Calculated properties

SnSi4C5 in I-4m2 was studied in PET-MAD-S 1.6+D3(BJ) (machine-learned potential), where its lowest optical phonon at the zone centre (negative if imaginary) equals 140.8 cm⁻¹, its mean lattice thermal conductivity at 300 K equals 165.9 W/(m K), its lattice thermal conductivity across the c axis at 300 K equals 209.1 W/(m K) and its mean lattice thermal conductivity at 300 K with a single isotope of each element equals 206.0 W/(m K).

GaAl4Ni in P4/mmm (lattice fixed to that of NiAl4Si) was studied in DFT (LDA), where its lowest optical phonon at the zone centre (negative if imaginary) equals 148.8 cm⁻¹.

Zr2GaC in R-3m was studied in r²SCAN+rVV10, where its volume equals 16.7 Å³ per atom.

CoFrF6 in R-3 was studied in DFT-r2SCAN, where its energy of formation equals -2.08 eV per atom.

Within DFT-PBEsol, Bi5Ti2O12 in C2/m is found to have a volume of 13.9 Å³ per atom.

AlGaInAs3 in Cm was studied in DFT-PBEsol, where its hole mass (harmonic mean over directions) equals 0.095 m_e, its shear modulus (Hill average) equals 35.55 GPa, its Young's modulus (Hill average) equals 90.26 GPa, its Poisson's ratio (Hill average) equals 0.270 and its Vickers hardness (empirical estimate) equals 5.368 GPa.

potassium polonide in I4/mmm was studied in r²SCAN+D3(BJ)-ATM, where its mean electronic relative permittivity equals 3.588, its long-wavelength refractive index (mean over directions) equals 1.894 and its birefringence (extraordinary less ordinary index) equals 0.000.

K6O2S in P-31m (pressurized to 3 GPa) was studied in PET-OMat-S (machine-learned potential) (remark: without LO-TO splitting), where its top optical phonon equals 323 cm⁻¹.